Calculated properties

## PtAs2 (space group Pa-3)
HSE06 results
theoretical VBM–CBM gap: 0.5 eV
measured: band gap 0.8 eV (thermal gap)

## Mg2CdZnO4 (space group Pm)
HSE06@PBE results
theoretical VBM–CBM gap: 2.7 eV